Relaxed structures from a DFT study of interstitial Ti in Al8SbAs7 (F-43m)

They can include metastable forms and reference structures, such as a clean host or a free molecule. Learned potentials proposed many of the starting structures, and made any amorphous part.

A periodic cell (Al32As28Sb4Ti, net moment 2 μB), relaxed in DD-RSH-CAM:
65
Lattice="0 11.485 0 -11.485 0 0 0 0 11.485" pbc="T T T"
As -5.739 0 0.012
As -11.481 5.742 0.012
Al -4.288 1.447 1.427
Al -7.321 4.16 1.419
Al -1.447 4.289 1.432
Al -10.035 7.193 1.427
Al -4.165 7.316 1.415
Al -7.193 10.034 1.432
Al -9.999 1.482 1.514
Al -1.488 9.994 1.512
As -2.875 0.01 2.867
As -5.712 2.887 2.868
As -0.004 2.878 2.867
Ti -5.735 5.746 2.899
As -2.885 5.727 2.869
As -8.594 5.769 2.868
As -11.471 8.606 2.867
As -5.754 8.597 2.869
As -8.603 11.478 2.867
Al -7.249 1.515 4.235
Al -9.967 4.232 4.235
Al -1.512 7.25 4.237
Al -4.231 9.97 4.237
Al -1.421 1.42 4.294
Al -10.062 10.06 4.294
Al -4.196 4.194 4.41
Al -7.288 7.286 4.411
As -11.48 0.002 5.739
As -8.608 2.873 5.747
Sb -11.483 5.74 5.712
As -5.734 5.748 5.737
As -2.861 8.62 5.747
Sb -5.742 11.483 5.713
As -2.808 2.807 5.806
As -8.675 8.673 5.806
Al -10.045 1.436 7.175
Al -7.182 4.299 7.172
Al -4.293 7.188 7.17
Al -1.433 10.049 7.177
Al -4.263 1.466 7.259
Al -1.47 4.257 7.261
Al -10.016 7.219 7.259
Al -7.224 10.012 7.261
As -8.611 0.018 8.614
As -11.464 2.87 8.614
As -5.747 2.874 8.608
As -8.607 5.734 8.608
As -2.87 5.754 8.609
As -5.727 8.611 8.609
As -0.009 8.617 8.613
As -2.865 11.472 8.613
Al -7.165 1.42 10.04
Al -1.49 1.493 9.978
Al -4.225 4.225 9.975
Al -10.061 4.316 10.04
Al -1.419 7.162 10.038
Al -7.256 7.256 9.975
Al -9.989 9.991 9.978
Al -4.319 10.062 10.038
As -8.661 2.82 11.429
As -2.822 8.66 11.423
As -2.858 2.867 11.476
Sb -5.743 5.738 11.453
As -8.615 8.623 11.476
Sb 0.001 11.482 11.482

A periodic cell (Al32As28Sb4Ti, charge +1, net moment 3 μB), relaxed in HSE06 with forces of up to 0.11 eV/Å left:
65
Lattice="0 11.485 0 -11.485 0 0 0 0 11.485" pbc="T T T"
As -8.624 8.622 0.001
Al -4.312 1.43 1.432
Al -1.424 4.306 1.402
Al -10.064 7.183 1.421
Al -7.176 10.051 1.406
Al -10.023 1.514 1.463
Al -7.255 4.256 1.496
Al -4.28 7.261 1.454
Al -1.501 9.993 1.482
As -2.823 5.809 2.797
As -8.675 11.444 2.81
As -2.874 0.007 2.858
As -5.74 2.876 2.883
As -0.016 2.878 2.868
As -8.626 5.758 2.86
As -5.76 8.62 2.863
As 0.001 8.622 2.861
Al -7.321 1.405 4.165
Al -9.99 4.256 4.231
Al -4.222 4.436 4.202
Al -4.242 9.991 4.223
Al -1.45 1.433 4.293
Al -7.193 7.179 4.292
Al -1.478 7.258 4.254
Al -10.08 10.051 4.31
As -0.009 0.018 5.734
As -8.602 2.877 5.745
Ti -5.745 2.905 5.74
As -2.9 2.882 5.723
Sb -0.01 5.725 5.732
As -5.748 5.756 5.738
As -8.622 8.62 5.725
As -2.881 8.618 5.74
Sb -5.753 11.459 5.733
Al -10.054 1.43 7.173
Al -1.514 4.257 7.236
Al -4.308 7.179 7.177
Al -10.032 7.261 7.206
Al -7.264 9.991 7.244
Al -1.427 10.049 7.152
Al -4.184 1.407 7.302
Al -7.283 4.436 7.264
As -8.627 0.007 8.612
As -5.762 2.882 8.586
As -0.002 2.875 8.598
As -2.875 5.757 8.61
As -5.745 8.618 8.604
As -0.02 8.623 8.606
As -8.688 5.809 8.662
As -2.83 11.439 8.655
Al -7.193 1.433 10.036
Al -1.485 1.511 10
Al -4.25 4.257 9.972
Al -1.44 7.183 10.045
Al -7.232 7.258 10.008
Al -10.004 9.993 9.985
Al -10.084 4.306 10.062
Al -4.334 10.05 10.059
As -5.752 0.018 11.477
As -8.617 2.878 11.469
As -2.887 2.875 11.483
Sb -5.753 5.725 11.475
As -0.009 5.753 11.476
As -2.879 8.623 11.466
Sb -0.01 11.482 11.475

A periodic cell (Al32As28Sb4Ti, charge +1, net moment 3 μB), relaxed in DD-RSH-CAM with forces of up to 0.12 eV/Å left:
65
Lattice="0 11.485 0 -11.485 0 0 0 0 11.485" pbc="T T T"
As -8.624 8.622 0.001
Al -4.313 1.43 1.431
Al -1.424 4.306 1.402
Al -10.065 7.183 1.421
Al -7.176 10.051 1.406
Al -10.022 1.514 1.464
Al -7.255 4.255 1.496
Al -4.28 7.261 1.454
Al -1.501 9.993 1.482
As -2.822 5.809 2.797
As -8.676 11.444 2.81
As -2.874 0.008 2.858
As -5.74 2.877 2.882
As -0.016 2.878 2.868
As -8.626 5.758 2.86
As -11.484 8.622 2.861
As -5.76 8.62 2.862
Al -7.321 1.405 4.166
Al -9.989 4.255 4.231
Al -4.222 4.436 4.202
Al -4.241 9.989 4.222
Al -1.45 1.433 4.293
Al -7.194 7.179 4.292
Al -1.478 7.258 4.254
Al -10.08 10.052 4.31
As -0.009 0.018 5.734
As -8.603 2.877 5.745
Ti -5.745 2.906 5.74
As -2.899 2.882 5.723
Sb -0.011 5.725 5.732
As -5.748 5.756 5.737
As -8.623 8.62 5.725
As -2.881 8.618 5.74
Sb -5.752 11.456 5.733
Al -10.054 1.43 7.173
Al -1.514 4.256 7.237
Al -4.309 7.179 7.177
Al -10.032 7.262 7.206
Al -7.264 9.989 7.245
Al -1.427 10.049 7.152
Al -4.184 1.407 7.302
Al -7.284 4.436 7.264
As -8.627 0.008 8.611
As -5.762 2.882 8.586
As -0.002 2.875 8.598
As -2.875 5.757 8.61
As -5.744 8.618 8.604
As -0.02 8.623 8.606
As -8.689 5.809 8.662
As -2.829 11.438 8.656
Al -7.192 1.433 10.036
Al -1.485 1.511 10
Al -4.249 4.256 9.972
Al -1.44 7.182 10.045
Al -7.232 7.258 10.008
Al -10.003 9.993 9.985
Al -10.084 4.306 10.062
Al -4.334 10.05 10.059
As -5.752 0.018 11.476
As -8.617 2.878 11.469
As -2.887 2.876 11.483
Sb -5.753 5.725 11.475
As -0.009 5.753 11.476
As -2.879 8.623 11.465
Sb -0.01 11.482 11.475

A periodic cell (Al32As28Sb4Ti, charge +4), relaxed in HSE06:
65
Lattice="0 11.485 0 -11.485 0 0 0 0 11.485" pbc="T T T"
Sb -5.747 5.74 0.026
As -8.609 8.608 0.028
As -2.886 2.875 0.055
Al -1.452 4.519 1.449
Al -10.065 7.187 1.437
Al -7.187 10.056 1.441
Al -4.517 1.447 1.454
Al -9.869 1.516 1.506
Ti -1.46 1.455 1.459
Al -7.256 4.256 1.497
Al -4.264 7.252 1.5
Al -1.514 9.874 1.514
As -8.612 5.773 2.85
As -2.892 0.039 2.889
As -5.782 2.907 2.913
As -0.059 2.876 2.884
As -2.916 5.774 2.914
As -11.469 8.617 2.894
As -5.773 8.608 2.859
As -8.625 11.462 2.89
Al -7.257 1.488 4.258
Al -9.887 4.337 4.333
Al -4.342 4.331 4.338
Al -7.186 7.179 4.334
Al -1.501 7.252 4.26
Al -4.335 9.892 4.334
Al -10.06 10.05 4.335
Al -1.46 1.447 4.514
Sb -5.747 0.021 5.744
Sb -0.028 5.743 5.742
As -8.623 8.622 5.74
As -8.613 2.85 5.767
As -2.917 2.909 5.778
As -5.755 5.756 5.756
As -2.861 8.607 5.77
As -11.478 11.47 5.776
Al -10.063 1.434 7.185
Al -7.182 4.33 7.179
Al -9.982 7.231 7.228
Al -4.335 7.182 7.186
Al -7.237 9.984 7.231
Al -1.445 10.055 7.186
Al -4.261 1.489 7.253
Al -1.497 4.255 7.251
As -8.607 0.03 8.605
As -11.46 2.897 8.615
As -5.769 2.851 8.609
As -8.616 5.746 8.614
As -2.851 5.771 8.606
As -5.746 8.624 8.62
As -0.03 8.607 8.606
As -2.893 11.463 8.622
Al -1.507 1.515 9.866
Al -4.335 4.337 9.884
Al -9.879 9.882 9.876
Al -10.049 4.337 10.046
Al -7.232 7.232 9.98
Al -7.188 1.435 10.06
Al -1.442 7.189 10.061
Al -4.335 10.048 10.056
As -8.618 2.898 11.458
As -11.47 5.775 11.464
As -2.896 8.617 11.47
Sb -11.455 11.443 11.453
As -5.777 11.469 11.472

A periodic cell (Al32As28Sb4Ti, charge +3, atomic moments summing to 0.8 μB), relaxed in HSE06:
65
Lattice="0 11.485 0 -11.485 0 0 0 0 11.485" pbc="T T T"
As -2.941 2.887 0.031
Sb -5.743 5.738 0.021
As -8.612 8.607 0.02
Ti -1.445 1.479 1.442
Al -1.447 4.475 1.444
Al -10.067 7.191 1.442
Al -7.195 10.053 1.442
Al -4.495 1.449 1.452
Al -9.911 1.518 1.493
Al -7.253 4.253 1.498
Al -4.268 7.249 1.504
Al -1.499 9.89 1.496
As -2.903 0.005 2.9
As -5.781 2.901 2.914
As -0.035 2.888 2.939
As -8.605 5.777 2.85
As -2.907 5.766 2.904
As -11.478 8.613 2.898
As -5.773 8.614 2.865
As -8.634 11.474 2.88
Al -7.263 1.489 4.26
Al -9.894 4.329 4.314
Al -4.337 4.328 4.334
Al -7.185 7.186 4.33
Al -1.506 7.248 4.266
Al -4.315 9.922 4.313
Al -10.061 10.052 4.329
Al -1.455 1.449 4.492
Sb -5.749 0.022 5.745
Sb -0.022 5.737 5.741
As -8.624 8.623 5.742
As -8.616 2.857 5.769
As -2.917 2.901 5.778
As -5.756 5.755 5.752
As -2.867 8.613 5.771
As -11.483 11.468 5.774
Al -10.067 1.432 7.184
Al -7.183 4.33 7.181
Al -1.501 4.254 7.25
Al -9.99 7.233 7.228
Al -4.334 7.185 7.181
Al -7.23 9.986 7.228
Al -1.445 10.054 7.192
Al -4.263 1.488 7.26
As -8.597 0.031 8.594
As -11.465 2.896 8.618
As -5.771 2.858 8.613
As -8.618 5.75 8.615
As -2.853 5.777 8.603
As -5.744 8.622 8.621
As -0.023 8.607 8.61
As -2.883 11.473 8.631
Al -1.495 1.518 9.907
Al -4.317 4.33 9.892
Al -9.882 9.903 9.879
Al -10.051 4.337 10.049
Al -7.23 7.232 9.988
Al -7.187 1.433 10.063
Al -1.444 7.19 10.064
Al -4.332 10.053 10.058
Sb -11.438 11.397 11.435
As -8.622 2.895 11.462
As -11.474 5.772 11.472
As -2.901 8.614 11.474
As -5.778 11.468 11.481

A periodic cell (Al32As28Sb4Ti, charge +2, atomic moments summing to 1.5 μB), relaxed in HSE06:
65
Lattice="0 11.485 0 -11.485 0 0 0 0 11.485" pbc="T T T"
As -5.739 0.001 0.005
As -8.602 2.854 0.004
As -2.874 2.857 0.004
As -11.48 5.736 0.003
Sb -5.738 5.709 0.004
As -8.611 8.598 0.008
As -2.863 8.601 0
Sb -11.483 11.46 0.005
Al -4.291 1.407 1.438
Al -1.399 4.278 1.407
Al -10.055 7.167 1.432
Al -7.154 10.012 1.409
Al -10.012 1.482 1.476
Al -7.251 4.251 1.505
Al -4.261 7.24 1.472
Al -1.488 9.975 1.497
As -2.793 5.789 2.801
As -8.679 11.38 2.811
As -11.48 2.857 2.882
As -5.738 2.858 2.905
As -8.615 5.748 2.868
As -11.476 8.601 2.872
As -5.74 8.603 2.885
As -2.86 11.481 2.869
Al -7.367 1.389 4.118
Al -9.98 4.251 4.235
Al -4.196 4.431 4.206
Al -4.227 9.986 4.236
Al -1.429 1.407 4.299
Al -7.191 7.166 4.296
Al -1.464 7.24 4.269
Al -10.08 10.01 4.339
As -11.481 0.001 5.748
Sb -5.742 0.005 5.749
As -8.579 2.859 5.749
Ti -5.739 2.851 5.746
As -2.895 2.858 5.747
Sb -11.481 5.709 5.745
As -5.738 5.726 5.747
As -8.601 8.601 5.746
As -2.877 8.603 5.749
Al -10.049 1.404 7.198
Al -10.013 7.234 7.228
Al -4.288 7.166 7.199
Al -1.4 10.012 7.163
Al -1.496 4.25 7.26
Al -7.277 4.43 7.286
Al -7.253 9.985 7.262
Al -4.11 1.389 7.374
As -11.48 2.854 8.611
As -5.74 2.859 8.587
As -2.859 5.748 8.623
As -5.737 8.601 8.61
As 0.001 8.597 8.62
As -8.62 11.476 8.629
As -8.682 5.777 8.69
As -2.803 11.38 8.687
Al -1.469 1.482 10.019
Al -4.226 4.251 9.988
Al -7.22 7.234 10.021
Al -9.995 9.97 10.003
Al -7.19 1.405 10.057
Al -10.079 4.273 10.088
Al -1.423 7.167 10.064
Al -4.33 10.01 10.089

A periodic cell (Al32As28Sb4Ti, charge +1, atomic moments summing to 2.1 μB), relaxed in HSE06 with forces of up to 0.11 eV/Å left:
65
Lattice="0 11.485 0 -11.485 0 0 0 0 11.485" pbc="T T T"
As -2.875 2.86 0.008
As -0.009 5.733 0.022
As -8.624 8.609 0.008
As -5.751 11.476 0.023
Sb -0.009 11.476 0.001
Al -4.312 1.434 1.431
Al -7.325 4.159 1.405
Al -1.451 4.292 1.434
Al -10.051 7.172 1.431
Al -4.178 7.306 1.409
Al -7.192 10.033 1.434
Al -10.017 1.467 1.521
Al -1.489 9.996 1.515
As -5.737 2.886 2.875
As -0.016 2.871 2.88
As -8.598 5.747 2.875
Ti -5.745 5.74 2.904
As -2.902 5.72 2.88
As -5.765 8.583 2.88
As -0.002 8.593 2.874
As -8.613 11.468 2.88
As -2.891 11.482 2.874
Al -1.425 1.4 4.302
Al -7.255 1.502 4.251
Al -9.982 4.23 4.251
Al -1.52 7.236 4.252
Al -4.248 9.965 4.252
Al -10.085 10.06 4.302
Al -4.218 4.199 4.438
Al -7.286 7.267 4.438
Sb -0.008 5.733 5.718
Sb -5.752 11.476 5.718
As -2.818 2.794 5.812
As -8.625 2.859 5.758
As -5.748 5.737 5.75
As -2.875 8.609 5.756
As -8.691 8.666 5.812
As -0.008 11.476 5.751
Al -10.064 1.421 7.183
Al -7.192 4.293 7.175
Al -4.309 7.175 7.175
Al -1.44 10.044 7.181
Al -4.281 1.455 7.265
Al -1.478 4.258 7.261
Al -10.03 7.204 7.266
Al -7.227 10.006 7.261
As -8.624 0 8.621
As -5.762 2.867 8.621
As 0.001 2.861 8.621
As -8.617 5.723 8.621
As -2.887 5.741 8.619
As -5.743 8.598 8.619
As -0.019 8.607 8.623
As -2.877 11.465 8.623
Al -1.502 1.484 9.995
Al -4.245 4.224 9.994
Al -1.424 7.147 10.048
Al -7.261 7.24 9.995
Al -10 9.982 9.994
Al -4.338 10.06 10.048
Al -7.171 1.402 10.05
Al -10.082 4.313 10.05
As -8.677 2.807 11.436
As -2.828 8.656 11.432
Sb -5.752 5.733 11.471

A periodic cell (Al32As28Sb4Ti, atomic moments summing to 1.9 μB), relaxed in HSE06:
65
Lattice="0 11.485 0 -11.485 0 0 0 0 11.485" pbc="T T T"
As -11.482 5.742 0.017
As -5.74 11.484 0.017
Al -4.286 1.448 1.427
Al -7.324 4.158 1.417
Al -1.448 4.286 1.434
Al -10.033 7.195 1.427
Al -4.162 7.319 1.417
Al -7.195 10.033 1.434
Al -9.999 1.483 1.517
Al -1.489 9.992 1.514
As -2.88 0.007 2.867
As -5.707 2.89 2.864
As 0 2.882 2.87
Ti -5.736 5.745 2.897
As -2.888 5.723 2.867
As -8.591 5.774 2.864
As -11.474 8.602 2.867
As -5.758 8.593 2.867
As -8.599 11.482 2.87
Al -7.244 1.52 4.234
Al -9.962 4.238 4.234
Al -1.516 7.246 4.236
Al -4.235 9.966 4.236
Al -1.422 1.419 4.288
Al -10.062 10.06 4.288
Al -4.192 4.189 4.41
Al -7.292 7.289 4.41
As -11.48 0.001 5.736
As -8.609 2.873 5.744
Sb -11.483 5.74 5.715
As -5.732 5.749 5.73
As -2.862 8.619 5.744
Sb -5.742 11.483 5.715
As -2.805 2.803 5.807
As -8.678 8.677 5.807
Al -10.044 1.437 7.173
Al -7.181 4.3 7.165
Al -4.294 7.187 7.166
Al -1.434 10.047 7.175
Al -4.263 1.469 7.265
Al -1.473 4.258 7.265
Al -10.013 7.218 7.264
Al -7.223 10.009 7.266
As -8.611 0.019 8.615
As -11.462 2.87 8.614
As -5.75 2.879 8.608
As -8.602 5.731 8.608
As -2.875 5.756 8.611
As -5.725 8.606 8.611
As -0.011 8.618 8.613
As -2.864 11.47 8.613
Al -7.161 1.42 10.041
Al -1.493 1.497 9.977
Al -4.229 4.229 9.978
Al -10.062 4.32 10.04
Al -1.419 7.16 10.038
Al -7.253 7.252 9.978
Al -9.985 9.988 9.977
Al -4.322 10.062 10.037
As -8.663 2.818 11.426
As -2.821 8.661 11.42
As -2.861 2.871 11.476
Sb -5.743 5.739 11.465
As -8.611 8.621 11.476
Sb 0 11.481 11.478

A periodic cell (Al32As28Sb4Ti, charge +4), relaxed in DD-RSH-CAM:
65
Lattice="0 11.485 0 -11.485 0 0 0 0 11.485" pbc="T T T"
As -2.88 2.867 0.049
Sb -5.748 5.747 0.025
As -8.61 8.609 0.025
Al -1.45 4.519 1.447
Al -10.061 7.189 1.44
Al -7.19 10.054 1.443
Al -4.517 1.446 1.455
Al -9.863 1.498 1.489
Ti -1.465 1.458 1.463
Al -7.242 4.269 1.488
Al -4.276 7.242 1.494
Al -1.499 9.868 1.496
As -2.886 0.032 2.883
As -5.785 2.906 2.912
As -0.052 2.868 2.878
As -8.609 5.769 2.853
As -2.914 5.776 2.911
As -11.475 8.61 2.898
As -5.769 8.61 2.86
As -8.619 11.467 2.895
Al -7.245 1.48 4.273
Al -4.338 4.328 4.336
Al -7.187 7.183 4.335
Al -1.496 7.241 4.273
Al -10.06 10.049 4.332
Al -9.892 4.357 4.352
Al -4.354 9.897 4.352
Al -1.458 1.445 4.514
Sb -5.751 0.017 5.748
Sb -0.027 5.747 5.746
As -8.624 8.623 5.744
As -8.613 2.853 5.763
As -2.915 2.906 5.782
As -5.756 5.753 5.752
As -2.863 8.61 5.767
As -11.477 11.47 5.776
Al -10.061 1.435 7.186
Al -4.275 1.48 7.242
Al -7.183 4.332 7.181
Al -1.492 4.27 7.24
Al -9.991 7.226 7.222
Al -4.338 7.181 7.183
Al -7.228 9.99 7.226
Al -1.445 10.054 7.187
As -8.607 0.026 8.604
As -11.465 2.902 8.609
As -5.766 2.853 8.61
As -8.618 5.749 8.615
As -2.855 5.77 8.607
As -5.745 8.622 8.621
As -0.027 8.609 8.607
As -2.898 11.466 8.616
Al -1.491 1.498 9.86
Al -4.354 4.358 9.889
Al -9.89 9.894 9.888
Al -10.05 4.336 10.046
Al -7.225 7.226 9.988
Al -7.189 1.435 10.057
Al -1.442 7.189 10.059
Al -4.335 10.05 10.057
As -8.612 2.902 11.462
As -11.468 5.778 11.466
As -2.901 8.61 11.472
Sb -11.461 11.448 11.457
As -5.78 11.47 11.475

A periodic cell (Al32As28Sb4Ti, charge +3, atomic moments summing to 0.8 μB), relaxed in DD-RSH-CAM with forces of up to 0.17 eV/Å left:
65
Lattice="0 11.485 0 -11.485 0 0 0 0 11.485" pbc="T T T"
As -2.934 2.887 0.02
Sb -5.745 5.739 0.021
As -8.612 8.607 0.012
Ti -1.449 1.491 1.446
Al -1.45 4.489 1.446
Al -10.063 7.193 1.441
Al -7.196 10.049 1.441
Al -4.494 1.447 1.451
Al -9.895 1.502 1.488
Al -7.244 4.264 1.492
Al -4.279 7.242 1.496
Al -1.489 9.89 1.486
As -5.783 2.9 2.911
As -0.024 2.888 2.931
As -8.607 5.774 2.852
As -2.911 5.773 2.908
As -11.481 8.609 2.899
As -5.773 8.611 2.866
As -8.622 11.47 2.89
As -2.907 11.48 2.904
Al -7.252 1.483 4.272
Al -9.9 4.341 4.328
Al -4.336 4.325 4.334
Al -7.187 7.185 4.331
Al -1.499 7.241 4.276
Al -4.328 9.923 4.327
Al -10.06 10.049 4.328
Al -1.454 1.447 4.491
Sb -5.75 0.02 5.747
Sb -0.022 5.738 5.742
As -8.624 8.623 5.745
As -8.616 2.859 5.769
As -2.914 2.899 5.78
As -5.755 5.754 5.751
As -2.869 8.611 5.771
As -11.482 11.467 5.776
Al -10.063 1.431 7.187
Al -4.276 1.483 7.249
Al -7.184 4.331 7.181
Al -1.495 4.264 7.242
Al -9.998 7.225 7.219
Al -4.335 7.184 7.184
Al -7.224 9.992 7.222
Al -1.443 10.05 7.193
As -8.6 0.023 8.597
As -11.466 2.899 8.614
As -5.771 2.859 8.613
As -8.617 5.754 8.614
As -2.855 5.775 8.605
As -5.747 8.622 8.621
As -0.015 8.607 8.61
As -2.893 11.47 8.62
Al -1.49 1.502 9.891
Al -4.331 4.342 9.898
Al -9.902 9.921 9.899
Al -10.048 4.337 10.045
Al -7.222 7.224 9.995
Al -7.189 1.431 10.06
Al -1.443 7.192 10.061
Al -4.332 10.05 10.058
Sb -11.448 11.42 11.445
As -8.617 2.898 11.464
As -11.472 5.774 11.47
As -2.902 8.61 11.477
As -5.779 11.467 11.48

A periodic cell (Al32As28Sb4Ti, charge +2, atomic moments summing to 1.6 μB), relaxed in DD-RSH-CAM:
65
Lattice="0 11.485 0 -11.485 0 0 0 0 11.485" pbc="T T T"
As -5.74 0.001 0.005
As -8.604 2.856 0.007
As -2.873 2.859 0.002
As -11.48 5.739 0.003
Sb -5.737 5.71 0.004
As -8.61 8.598 0.005
As -2.864 8.602 0.002
Sb -11.482 11.459 0.005
Al -4.288 1.408 1.436
Al -1.399 4.281 1.407
Al -10.054 7.169 1.433
Al -7.156 10.012 1.409
Al -10.021 1.476 1.467
Al -7.244 4.259 1.497
Al -4.268 7.235 1.464
Al -1.481 9.983 1.49
As -2.792 5.794 2.8
As -8.685 11.382 2.807
As -11.479 2.859 2.881
As -5.741 2.855 2.901
As -8.615 5.745 2.868
As -11.479 8.602 2.873
As -5.739 8.604 2.883
As -2.861 11.478 2.869
Al -7.364 1.368 4.121
Al -9.988 4.259 4.241
Al -4.192 4.432 4.201
Al -4.235 9.992 4.243
Al -1.428 1.408 4.296
Al -7.192 7.169 4.295
Al -1.456 7.235 4.277
Al -10.08 10.01 4.338
As -11.482 0.001 5.748
Sb -5.741 0.001 5.75
Ti -5.739 2.844 5.745
As -8.583 2.856 5.746
As -2.892 2.855 5.75
Sb -11.481 5.71 5.746
As -5.739 5.726 5.747
As -8.603 8.602 5.748
As -2.875 8.604 5.747
Al -10.051 1.405 7.201
Al -10.02 7.229 7.22
Al -4.287 7.168 7.2
Al -1.401 10.012 7.165
Al -1.488 4.259 7.253
Al -7.282 4.429 7.29
Al -7.246 9.991 7.255
Al -4.113 1.369 7.371
As -11.483 2.856 8.613
As -5.738 2.856 8.591
As -2.859 5.746 8.624
As -11.481 8.598 8.619
As -5.739 8.602 8.611
As -8.621 11.474 8.629
As -8.681 5.782 8.69
As -2.799 11.382 8.692
Al -1.459 1.476 10.029
Al -4.232 4.259 9.996
Al -7.212 7.229 10.029
Al -10.001 9.977 10.01
Al -7.192 1.405 10.059
Al -10.079 4.275 10.087
Al -1.424 7.169 10.062
Al -4.329 10.01 10.089

A periodic cell (Al32As28Sb4Ti, charge +1, atomic moments summing to 2.1 μB), relaxed in DD-RSH-CAM with forces of up to 0.11 eV/Å left:
65
Lattice="0 11.485 0 -11.485 0 0 0 0 11.485" pbc="T T T"
As -2.877 2.861 0.003
As -0.009 5.734 0.019
As -8.623 8.608 0.003
As -5.751 11.476 0.019
Sb -0.01 11.474 -0.001
Al -4.311 1.433 1.429
Al -7.319 4.166 1.403
Al -1.449 4.29 1.431
Al -10.052 7.174 1.429
Al -4.183 7.302 1.407
Al -7.195 10.035 1.431
Al -10.025 1.459 1.51
Al -1.482 10.002 1.507
As -5.737 2.882 2.877
As -0.013 2.869 2.878
As -8.602 5.747 2.877
Ti -5.743 5.742 2.92
As -2.895 5.72 2.88
As -5.764 8.589 2.88
As -0.004 8.595 2.874
As -8.615 11.471 2.878
As -2.89 11.48 2.874
Al -1.425 1.4 4.301
Al -7.249 1.493 4.258
Al -9.992 4.235 4.259
Al -1.51 7.23 4.259
Al -4.255 9.974 4.26
Al -10.084 10.06 4.301
Al -4.215 4.198 4.44
Al -7.286 7.269 4.44
Sb -0.01 5.731 5.718
Sb -5.754 11.474 5.719
As -2.818 2.793 5.814
As -8.626 2.859 5.754
As -5.748 5.736 5.759
As -2.875 8.609 5.753
As -8.691 8.666 5.814
As -0.008 11.476 5.75
Al -10.063 1.422 7.183
Al -7.195 4.29 7.178
Al -4.307 7.177 7.178
Al -1.44 10.044 7.181
Al -4.289 1.446 7.256
Al -1.472 4.264 7.253
Al -10.038 7.196 7.256
Al -7.221 10.012 7.253
As -5.758 2.865 8.62
As -0.002 2.86 8.62
As -8.619 5.726 8.62
As -2.886 5.738 8.619
As -5.746 8.598 8.619
As -0.017 8.607 8.621
As -8.624 11.482 8.62
As -2.877 11.468 8.621
Al -7.173 1.403 10.048
Al -1.496 1.477 10
Al -4.256 4.234 10.002
Al -10.081 4.312 10.048
Al -1.425 7.149 10.046
Al -7.25 7.229 10.002
Al -10.007 9.988 10
Al -4.336 10.059 10.046
As -8.675 2.81 11.44
As -2.829 8.655 11.434
Sb -5.751 5.734 11.482

A periodic cell (Al32As28Sb4Ti, atomic moments summing to 1.9 μB), relaxed in DD-RSH-CAM with forces of up to 0.11 eV/Å left:
65
Lattice="0 11.485 0 -11.485 0 0 0 0 11.485" pbc="T T T"
As -11.482 5.741 0.015
As -5.74 11.484 0.015
Al -4.285 1.447 1.425
Al -7.319 4.162 1.414
Al -1.448 4.284 1.433
Al -10.035 7.197 1.425
Al -4.168 7.314 1.413
Al -7.197 10.033 1.433
Al -10.006 1.475 1.508
Al -1.481 10 1.505
As -8.6 0 2.868
As -2.878 0.005 2.866
As -11.481 2.881 2.868
As -5.709 2.885 2.865
Ti -5.739 5.744 2.911
As -2.884 5.725 2.868
As -8.597 5.773 2.866
As -11.476 8.604 2.866
As -5.756 8.598 2.868
Al -7.238 1.51 4.242
Al -9.971 4.244 4.242
Al -1.506 7.24 4.243
Al -4.241 9.975 4.243
Al -1.421 1.42 4.288
Al -10.061 10.061 4.288
Al -4.191 4.189 4.412
Al -7.293 7.291 4.412
As -11.48 0.001 5.736
As -8.609 2.872 5.741
Sb -11.483 5.739 5.713
As -5.734 5.748 5.739
As -2.862 8.619 5.741
Sb -5.741 11.483 5.713
As -2.805 2.803 5.807
As -8.678 8.677 5.808
Al -10.044 1.437 7.174
Al -7.184 4.297 7.169
Al -4.292 7.189 7.169
Al -1.435 10.046 7.175
Al -4.27 1.461 7.254
Al -1.465 4.266 7.256
Al -10.02 7.211 7.255
Al -7.216 10.017 7.256
As -8.611 0.016 8.614
As -11.465 2.87 8.613
As -5.745 2.878 8.608
As -8.603 5.735 8.608
As -2.874 5.753 8.61
As -5.728 8.607 8.61
As -0.007 8.618 8.612
As -2.863 11.474 8.612
Al -7.162 1.421 10.038
Al -1.486 1.49 9.983
Al -4.24 4.24 9.986
Al -10.061 4.319 10.038
Al -7.242 7.242 9.986
Al -1.419 7.161 10.036
Al -9.991 9.994 9.983
Al -4.32 10.062 10.036
As -8.662 2.819 11.428
As -2.822 8.66 11.424
As -2.862 2.872 11.471
Sb -5.743 5.739 11.476
As -8.61 8.619 11.471
Sb 0.001 11.481 11.476
